First-principles data

At the DFT (PBEsol) level, a (100) slab of InBAsP in #31 (3.7 Å thick layer) shows an average nearest-neighbor distance ⟨dNN⟩ of 2.070 Å, a distance between the top and bottom atomic planes of the slab of 2.361 Å and a min. internuclear distance of 1.894 Å.

According to DFT (PBEsol), Sb_Pb in lead silicide PbSi5 in #156 (1 of 4 replaced) has a mean density of states in a window of roughly ±0.4 eV centred on EF of 0.184 states/eV per atom.

According to SevenNet-0 (machine-learned potential), the scandium aluminum gallium oxide Sc2AlGaO6 in #8 has a ΔEf of -3.02 eV per atom.

According to rigid-ion Morse (force field), the barium strontium zirconium oxide BaSrZr2O6 in #121 has a K0 of 158 GPa.

According to DFT (PBEsol), a (001) slab of orthorhombic NiTiSi in #62 (10.5 Å thick layer) has a mean density of states in a window of roughly ±0.2 eV centred on EF of 0.838 states/eV per atom.

At the DFT-LDA level, Cd6Se5Te in R3 shows an a of 7.461 Å and a unit cell dimension c of 21.12 Å.

At the HSE06 hybrid DFT level, epsilon-FeSi shows a theoretical width of the largest electronic gap close to EF of 1.417 eV and a theoretical energy separation between the highest filled and lowest empty states of 1.417 eV. Experiment gives it a band gap of 0.05 eV (B20, at low temperature, approximate).

According to DFT-LDA, a (001) slab of fcc Zr (11.2 Å thick layer) has a mean density of states in a window of roughly ±0.2 eV centred on EF of 1.845 states/eV per atom.